Computed values

hexagonal GaAl2BC3 (P6_3mc) by r2SCAN+rVV10 -> volume 11.5 Å³/atom
triclinic Na2AgAl13Te20 (P1) by DD-RSH-CAM with spin-orbit coupling -> calculated excess of the least direct gap over the band gap by DD-RSH-CAM 0.07 eV
CaLaMgGaO5 (P212121) by hybrid DFT (HSE06) -> net magnetic moment 0.00 μB/atom
tetragonal CaCe3Co4Si4 (P4mm) by hybrid DFT (HSE06) -> calculated band gap 0.00 eV
NaNi2Pt4Au3 (R-3m) by DFT (r2SCAN) -> density 16.25 g/cm³, energy above competing phases 68 meV/atom, cohesive energy 4.46 eV/atom, states at Fermi level 0.48 per eV per atom
Tl2S3 (R-3m), (0001) surface by r2SCAN+rVV10 -> surface energy 0.18 J/m2
Hf3Ge2As4 (Pnma) by hybrid DFT (HSE06) -> calculated band gap 0.00 eV
monoclinic Sr2HgGe3(PO4)6 (C2/m) by r2SCANh -> net magnetic moment 0.00 μB/atom